Within DFT-LDA, TeMoO6 (Pmm2) (remark: doubtful) is found to have an electronic density of states near the Fermi level (within about 0.2 eV) of 0.140 states/eV per atom. Within r²SCAN+rVV10, InPO4 (P3121, No. 152) (remark: doubtful: the result may have an error that comes from the set-up or the analysis) is found to have a directional harmonic mean hole mass ⟨1/mh*⟩⁻¹ of 6.195 m_e. Within GGA-PBEsol, Zn2SSe (P3m1) (remark: doubtful: it includes the strain energy of another functional's geometry) is found to have a formation energy from the elements of -0.7 eV atom⁻¹. NiPd2PtSi4 (Pm, No. 6) (+2% equibiaxial strain in (010)) was studied in BLYP, where its electronic density of states near the Fermi level (within about 0.2 eV) equals 0.290 states/eV per atom. LiAgTa2O6 (R32) (+1.5% biaxial strain in the (0001) plane) was studied in PET-OMat-S (machine-learned potential), where its strain energy per atom equals 3.642 meV atom⁻¹ and its mean biaxial stress (tension positive) equals 3.220 GPa. Within HSE06@PBE, alpha-cristobalite SiO2 (+1.12% shear, axes [110] and [001]) is found to have a calculated VBM–CBM gap of 7.4 eV. Measurements on unstrained SiO2 (phase not stated) find a band gap of 9.0 eV (300 K). Cu3AgO2 (R-3m, No. 166) was studied in GGA-PBEsol, where its D_calc equals 6.642 g/cm3 and its mean nearest-neighbor separation equals 1.887 angstrom. CuNi2Fe (R3m, No. 160) was studied in EAM (force field), where its VRH shear modulus G equals 60.14 GPa, its aggregate Young's modulus Y (VRH) equals 158.6 GPa, its stiffness matrix element C11 equals 263.8 GPa, its stiffness matrix element C12 equals 103.1 GPa, its stiffness matrix element C13 equals 74.53 GPa and its stiffness matrix element C33 equals 281.0 GPa. AlGaN2 (P3m1, No. 156) (-3% equibiaxial strain in (0001)) was studied in GGA-PBE, where its atomic volume equals 11 Å³ per atom. Within r2SCAN meta-GGA, 2H-CoAgO2 (+2.25% biaxial strain in (0001), no Poisson relaxation) is found to have a strain energy per atom of 13.63 meV atom⁻¹ and a mean biaxial stress (tension positive) of 8.466 GPa. Within GGA-PBEsol, Na4RuIrO6 (C2) (at 6 GPa) is found to have a longest center-to-vertex distance in the Ir coordination polyhedron of 2.037 angstrom and a change in cell volume of -5.114 %. Within GGA-PBE, Sn3As2 (Pn-3m, No. 224) (at 1 gigapascals) (remark: doubtful: the k-mesh, or the interpolation on it, may be too coarse) is found to have an electronic density of states near the Fermi level (within about 0.2 eV) of 0.288 states/eV per atom.